With DFT (r2SCAN), we obtain for Ba3P14 (P2_1/c) a K0 of 23 GPa.
With DFT (r2SCAN), we obtain for YMgPt2Al2 (P-3m1) a K0 of 110 GPa.
Calculations on Pt2Rh5 (I4/mmm) with DFT (r2SCAN) yield a K0 of 280 GPa.
Calculations on elpasolite Cs2NaLuCl6 (Fm-3m) with r²SCAN+rVV10 yield a K0 of 25 GPa.
With DFT (r2SCAN), we obtain for Ba4Zn6F19 (I23) a K0 of 64 GPa.
With DFT (r2SCAN), we obtain for RhCaP (I4_1md) a K0 of 108 GPa.
With r²SCAN+rVV10, we obtain for C5H6N4 (P-1) a K0 of 16 GPa.
Calculations on ordered CaZr0.5Ti0.5O3 (P2_1/c) with DFT (r2SCAN) yield a K0 of 176 GPa.
Calculations on InPO4·2H2O (P2_1/c) with DFT (r2SCAN) yield a K0 of 57 GPa.
With DFT (r2SCAN), we obtain for Co3MnSc2 (P6_3/mmc) a K0 of 121 GPa.
With DFT (r2SCAN), we obtain for Ta2Mn3Se8 (Pbam) a K0 of 25 GPa.
With r²SCAN+rVV10, we obtain for C4H2N5NaO (P2_1/c) a K0 of 20 GPa.
With DFT (r2SCAN), we obtain for NbTiGe (P4/nmm) a K0 of 162 GPa.
Calculations on Zn8Ir3 (C2/m) with DFT (r2SCAN) yield a K0 of 158 GPa.
Calculations on ordered Mg0.25Hg0.5Cd0.25Se (I-42m) with r²SCAN+rVV10 yield a K0 of 52 GPa.
Calculations on CrO(AsO4) (P21/c) with r²SCAN+U+rVV10 yield a K0 of 74 GPa.
Calculations on BiZnCa2Sb (Cmc2_1) with r²SCAN+rVV10 yield a K0 of 41 GPa.
With DFT (r2SCAN), we obtain for CuPd6As (I4/mmm) a K0 of 173 GPa.
Calculations on Ta4NbIr5 (P4/mmm) with DFT (r2SCAN) yield a K0 of 291 GPa.
Calculations on Ag3Ca3AsP2 (P-62m) with DFT (r2SCAN) yield a K0 of 71 GPa.
Calculations on Sn2BiSb2 (R-3m) with r²SCAN+rVV10 yield a K0 of 56 GPa.
Calculations on RuSe2 (Pnnm) with DFT (r2SCAN) yield a K0 of 141 GPa.
Calculations on SiAsS (P-1) with r²SCAN+rVV10 yield a K0 of 24 GPa.
With r²SCAN+rVV10, we obtain for K3P11 (Pbcn) a K0 of 16 GPa.
Calculations on Co5Si3 (P6_3/mcm) with DFT (r2SCAN) yield a K0 of 197 GPa.
Calculations on CoErSi (Pnma) with DFT (r2SCAN) yield a K0 of 108 GPa.
Calculations on Ba2CuN2 (I4/mmm) with DFT (r2SCAN) yield a K0 of 64 GPa.
With r²SCAN+rVV10, we obtain for C16H10Cl4O6Zn (P-1) a K0 of 15 GPa.
Calculations on ordered Sr0.5Ca0.5CuSb (P-3m1) with DFT (r2SCAN) yield a K0 of 56 GPa.
Calculations on Rh3V (Pm-3m) with DFT (r2SCAN) yield a K0 of 280 GPa.
With DFT (r2SCAN), we obtain for Sn10Ir4La5 (P4/mbm) a K0 of 94 GPa.
With DFT (r2SCAN), we obtain for Ni3Y2P4 (P-4m2) a K0 of 142 GPa.